Calculated properties

Within optB86b-vdW on r2SCAN geometries, solute Nb atoms in HfB2 in P6/mmm (chemical potentials bounded by the elemental phases or spontaneous vacancy formation, competing compounds not considered) (remark: the same calculation in r2SCAN missed its lab check; may not be converged with the cell's size; this route is in doubt) is found to have an activation energy for Hf-vacancy-mediated diffusion at equilibrium under Hf-rich conditions, referenced to the most stable site of 11.41 eV and an activation energy for Hf-vacancy-mediated diffusion at equilibrium under B-rich conditions, referenced to the most stable site of 8.29 eV.
Within DFT (r2SCAN), a regular As-As bond with added H and OH near the interface of Al2O3 on As-terminated In0.5Ga0.5As(001) (1.2 Å deep in In0.5Ga0.5As, interface 1, top As-terminated In0.5Ga0.5As(001)/Al2O3 interface) (remark: one site in one model; a metastable level in HSE06; a lower structure may be missing; the same calculation in HSE06 missed its lab check) is found to have an ε(-1/-2) − E_VBM, In0.5Ga0.5As of 0.14 eV.
Within r2SCAN on r2SCAN+rVV10 geometries, an unsupported 6-cation-layer (111) slab cleaved from ferroelectric o-Hf0.5Zr0.5O2 (Pca21) (polar axis c, Hf and Zr in alternate planes, with 1 × (OH⁻ added on the positive face and H⁺ added on the negative face), doped with 2 Y for Hf and 1 O vacancy per 45 Å² cell, dopants in the outermost cation layer at the polarization's negative face) (remark: not checked against measurements; includes a lasting rearrangement of the host) is found to have an E_sol vs. Y2O3 (bixbyite, consumed) and HfO2 (monoclinic, released) of -0.455 eV per Y.
ZrN in Fm-3m (tensile axis ∥ [210], all other σij = 0) was studied in DFT (PBEsol) (remark: the same calculation in r2SCAN missed its lab check), where its ideal tensile strength σ_ideal at the first Cauchy stress maximum equals 33.9 GPa.
rhodium interstitial in amorphous As2Se3 (-1 charge state, Fermi level at the middle of the gap, averaged over supercells using the most stable site in each) was studied in DFT (r2SCAN) (remark: not checked against measurements; a learned potential made the glass; the guest binds to a flaw of the glass in some cells), where its E_sol vs. bulk Rh equals -0.70 eV and its insertion energy relative to an isolated Rh atom equals -6.10 eV.
B migration by the interstitial mechanism in TiSi2 in Cmcm (on the way B takes a site of Si and pushes that atom out, at the highest saddle for diffusion along [001], B next to 2 Ti and 4 Si) was studied in DFT (r2SCAN) (remark: rough, from a coarse k-mesh), where its V_rel equals 11.2 Å3.
Within DD-PBE0 on HSE06 geometries, Sn substituting for Y (Sn_Y) in C-type Y2O3 (charge -2, spin 1/2, on the Y site with 6 O at a mean 2.28 Å, about C3 symmetry, nucleus: Y with 6 O at 2.21 to 2.36 Å, 3.56 Å from the atom with the most spin, mean of 3 alike) (remark: this charge is never the stable one) is found to have a spin-up minus spin-down electron count in the atom's Voronoi cell of 0.062 electrons.
Within optB88-vdW//rev-vdW-DF2, the dissociation of adsorbed Ir(CH2CHCH2)(CO)3 into adsorbed Ir(CH2CHCH)(CO)3 and H on CH2CHCH2-precovered Ir(111) (3.1 CH2CHCH2 per nm²) (1.61 nm² surface supercell) (remark: the same calculation in rev-vdW-DF2 missed its lab check on clean surfaces' barriers; a bond is so stretched that an adsorbate may be little more than its pieces; a ligand is bound by another atom than usual; the barrier may be far too high, as the path may not begin at the reactant's lowest pose) is found to have an Ea from the adsorbed reactant of 0.89 eV.
A C atom (in C7H9; bonded to H and 2 C, and to Ru of the surface; one of 4 alike) of the adsorbed product of the step Ru(EtCp)2 → Ru(EtCp)* + EtCp* on clean (0001) surface of ruthenium (adsorption density 0.99 nm⁻²) was studied in PBEsol ΔSCF on r2SCAN+rVV10 geometries (remark: not checked against measurements; the product may have lower forms), where its core-level C 1s binding-energy shift (relative to C bonded to H, 2 C and Ru in gaseous Ru(EtCp)2, the lower in binding energy of 2 such, after adding the adsorbate-free surface's work function) equals -0.60 eV.
Within r2SCAN molecular dynamics, the recoil ejection of HfCl3 from the surface of chlorinated monoclinic HfO2(-111), with 2.3 terminal Cl and 6.9 bridging Cl per nm² (kick along the outward normal to the group HfCl3 as a whole with ligands that it shared with its neighbours, which has 4 Hf-O and 5 Cl-Hf bonds to the surface and whose Hf lies 2.16 Å below the highest atom, 1.31 nm² cell at 0 K, one trajectory after a recoil of 17.21 eV) (remark: may be off, as the trajectory didn't conserve energy well) is found to have a HfCl3 height at 160.53 fs relative to its initial position of 3.53 Å, a HfCl3 height at 199.53 fs relative to its initial position of 4.04 Å, a HfCl3 height at 238.53 fs relative to its initial position of 4.51 Å, a HfCl3 height at 280.53 fs relative to its initial position of 5.01 Å, a HfCl3 height at 325.53 fs relative to its initial position of 5.50 Å and a HfCl3 height at 370.52 fs relative to its initial position of 6.01 Å.
Within DFT (PBEsol), the band of the skeletal bend at N bonded to two C and Hf (mixed with the torsion of CH3 bonded to C; skeletal bend at Hf bonded to Ge and three N; the lower in wavenumber of 2 such; one mode per cell) at the reacting site after the step Ge-H* + Hf(NEtMe)4 → Ge-Hf(NEtMe)3* + HNEtMe on H-terminated Ge(100)-(2×1) (one H per dimer atom) (1.3 nm² supercell) (remark: the product may have lower forms) is found to have a harmonic wavenumber of 298 cm⁻¹.
Within r2SCAN-D4//ωB97X-D3(BJ), the gas-phase dissociative ionization e⁻ + CoCp(py) → CoCp + pyridine⁺ + 2 e⁻ (py: pyridine) (remark: not checked against measurements) is found to have a thermodynamic threshold energy at 0 K of 10.64 eV.
Within harmonic transition-state theory on r2SCAN+rVV10//rev-vdW-DF2, H2O* → OH* + H*, Al/Cu-terminated θ-CuAl2(101) (remark: the same calculation in rev-vdW-DF2 missed its lab check on barriers) is found to have a log10 of the forward rate coefficient in s⁻¹ at 200 °C of 9.0, a log10 of the forward rate coefficient in s⁻¹ at 300 °C of 9.7, a log10 of the forward rate coefficient in s⁻¹ at 400 °C of 10.1, a common logarithm of the rate constant of the back reaction in s⁻¹ per site, at 300 °C and unit coverages of -0.6 and a log10 of the reactive sticking coefficient at 300 °C of -0.5.
Within DD-r2SCAN, the Fe interstitial (Fe_i) in β-Si3N4 (global-minimum configuration found for each charge state) (remark: the supercell may bias an open shell's anisotropy; not checked against measurements) is found to have a strain derivative of the defect formation energy, dE_f/dε, for biaxial tension in the (001) plane, q = +2, EF at the VBM of -96 meV/%, a strain sensitivity of the defect formation energy under [100] uniaxial tensile stress, signed minimum over orientations (q = +2, Fermi level at VBM) of -34 meV/% and a maximum strain derivative of the defect formation energy over orientations, uniaxial tension along [100], charge state +2, Fermi level at the VBM of -18 meV/%.
Within PBE0-D3(BJ)//ωB97X-D3(BJ), the gas-phase ligand exchange PtH(MeCp)(CH3)2 + AlH3 → PtH2(MeCp)(CH3) + AlH2(CH3) (remark: not checked against measurements) is found to have an enthalpy change of the reaction at 298 K of -66.4 kJ/mol.
Within BEEF-vdW on rescaled rev-vdW-DF2 geometries, the surface-bound S atom on a slab of CoAl(110) with Al and Co in the top layer (1.5 S/nm², most stable site) (remark: the same calculation in rev-vdW-DF2 missed its lab check on pure metals) is found to have a binding energy of S on the surface with respect to gaseous H2S − H2 (negative when exothermic) of -1.89 eV.
Na on Bi's site in Aurivillius-phase SrBi2Ta2O9 in Cmc21 (with the pure elements as reservoirs) was studied in hybrid DFT (HSE06) (remark: not checked against measurements), where its formation energy (EF = Eg/2) equals 0.23 eV, its stable charge state q at midgap EF equals -2 e and its formation energy in the -2 charge state with the Fermi level at the valence band maximum equals 3.99 eV.
Within ωB97X-D3(BJ), the transition state for the gas-phase abstraction reaction SiCl(CH3)3 + OH → SiCl(CH2)(CH3)2 + H2O (on the doublet potential energy surface) is found to have an imaginary frequency magnitude of 1167 cm⁻¹, a Σq_Hirshfeld (atoms of reactant 1) of 0.10 e and a Nα − Nβ on the first reactant fragment of 0.39.
the gas-phase dissociation PtHMe(cod) → PtMe(cod) + H (cod: 1,5-cyclooctadiene) was studied in PBE0-D3(BJ)//ωB97X-D3(BJ) (remark: not checked against measurements), where its bond cleavage energy at 0 K equals 3.39 eV.
Within RPBE//rev-vdW-DF2, the reaction SiH4* → SiH3* + H* on Si-terminated MnP-type RhSi(011) (axes b < a < c) precovered with 8.8 Cl per nm² (1.58 nm² cell) (remark: any barrier to entering the layer is left out; the saddle is mainly another motion than the bond's breaking) is found to have a transition-state energy referenced to the vapor-phase reactant of 1.23 eV.
Within rev-vdW-DF2, the band of the rock of CH3 bonded to Si (2 modes per cell) at the reacting site after the step SiH3CH3(g) → SiH3* + CH3* (at two bonded surface atoms (bare Si and bare Si)) on otherwise H-terminated Si(110) (1.3 nm² supercell) (remark: not checked against measurements; the product may have lower forms) is found to have an IIR per cell (E ⊥ surface) of 0.2 km/mol.
an interstitial H atom near the interface of a HfO2 layer on Ge(001) (1.2 Å into the Ge from interface 2, the lower (001) face of Ge against HfO2, bonded to 1 O at charge +1, bonded to 1 O at charge -1, Fermi level at the VBM of Ge, against H2 molecules) was studied in DFT (r2SCAN) (remark: one site in one model; its depth differs with its charge; not checked against measurements), where its defect formation energy in charge state +1 equals 0.03 eV.
A Nb–Ca defect pair (Nb_Zr–Ca_Zr) in monoclinic ZrO2 (global-minimum configuration found for each charge state) was studied in hybrid DFT (HSE06) (remark: the pair may not be bound; the supercell may bias an open shell's anisotropy; not checked against measurements), where its lowest diagonal component of the elastic dipole tensor in its principal axes, for charge state -3 and a Fermi level at the valence band edge (positive if it swells the crystal) equals 3.6 eV, its P2 (principal elastic dipole components ordered P1 ≤ P2 ≤ P3, positive = expansive), q = -3, EF = E_VBM equals 10.9 eV and its maximum eigenvalue of the elastic dipole tensor Pij for q = -3 and EF = E_VBM (positive = expansive) equals 20.9 eV.
Within RPBE//r2SCAN+rVV10, the reaction Al* + 3 F* + NH3(g) → Al vacancy + AlF3(NH3)(g) at a top Al atom (originally bonded to 5 F) on amorphous AlF3 (surface unit cell of 1.39 nm²) (remark: not checked against measurements; one site of one small amorphous model) is found to have an overall reaction energy per removed atom of 0.94 eV.